[HISS] Zn2Sn2AsBi2Sb (space group No. 1): E_mix (ref. Zn2Sn2AsSb3 and Zn2Sn2AsBi3, both C2) = -0.239 meV per atom